ScInS$_3$ (#156) by optB86b-vdW -> density ρ 3.64 g/cm³, formation energy with respect to competing phases 47 meV/atom
breyite (CaSiO$_3$) (#2) by r2SCAN+rVV10 -> density ρ 3.12 g/cm³, formation energy with respect to competing phases 8 meV/atom, atomisation energy per atom 6.43 eV per atom [experiment: density = 2.9 g/cm³ (wollastonite, specific gravity)]
InTa$_2$Se$_4$ (#194) by r2SCAN+rVV10 -> density ρ 8.54 g/cm³, formation energy with respect to competing phases 5 meV/atom, atomisation energy per atom 5.13 eV per atom, total density of states (TDOS) at E$_F$ 0.38 per eV per atom
ScTaB$_4$ (#71) by r2SCAN+rVV10 -> density ρ 7.99 g/cm³, formation energy with respect to competing phases -23 meV/atom, atomisation energy per atom 7.23 eV per atom, total density of states (TDOS) at E$_F$ 0.11 per eV per atom
Ca8BiIn15O32 (R-3m), no spin by r2SCANh -> density ρ 5.72 g/cm³
TiNbRe2 (Fm-3m) by r²SCAN -> density ρ 13.65 g/cm³, formation energy with respect to competing phases -13 meV/atom, atomisation energy per atom 6.99 eV per atom, total density of states (TDOS) at E$_F$ 0.49 per eV per atom
KHoO$_2$ (#166) by r2SCAN+rVV10 -> density ρ 6.29 g/cm³, formation energy with respect to competing phases -164 meV/atom [experiment: density = 6.11 g/cm³ (α-NaFeO2 type, powder, directly measured, not X-ray density)]
Sr$_2$Ni$_9$Ge (#65) by r²SCAN -> density ρ 7.48 g/cm³, formation energy with respect to competing phases 78 meV/atom, atomisation energy per atom 4.20 eV per atom, total density of states (TDOS) at E$_F$ 0.73 per eV per atom
ReGaGe (#129) by r²SCAN -> density ρ 12.59 g/cm³, formation energy with respect to competing phases 40 meV/atom, atomisation energy per atom 4.73 eV per atom
Pb$_{15}$AsSe$_{16}$ (#229), no spin by r2SCAN+rVV10 -> density ρ 8.10 g/cm³, atomisation energy per atom 3.49 eV per atom, total density of states (TDOS) at E$_F$ 0.231 per eV per atom
GdCo$_2$Ge$_2$ (#139) by r²SCAN -> density ρ 8.88 g/cm³, formation energy with respect to competing phases -41 meV/atom, atomisation energy per atom 4.76 eV per atom, total density of states (TDOS) at E$_F$ 0.49 per eV per atom
BiMoO$_4$ (#2), no spin by r²SCAN -> density ρ 7.70 g/cm³, atomisation energy per atom 4.95 eV per atom, total density of states (TDOS) at E$_F$ 0.188 per eV per atom
Sb$_2$Te$_2$S (#166) by r2SCAN+rVV10 -> density ρ 5.88 g/cm³, formation energy with respect to competing phases 2 meV/atom, atomisation energy per atom 2.92 eV per atom
L10 FePd (#123) by r²SCAN -> density ρ 9.84 g/cm³, formation energy with respect to competing phases 8 meV/atom, atomisation energy per atom 4.50 eV per atom, total density of states (TDOS) at E$_F$ 0.61 per eV per atom
1T-PtSe$_2$ (#164) by optB88-vdW -> density ρ 9.15 g/cm³, formation energy with respect to competing phases -88 meV/atom, total density of states (TDOS) at E$_F$ 0.24 per eV per atom [experiment: density = 9.53 g/cm³]
MnCo7Si16 (Fm-3m), no spin by r²SCAN -> density ρ 5.03 g/cm³, atomisation energy per atom 4.95 eV per atom, total density of states (TDOS) at E$_F$ 0.49 per eV per atom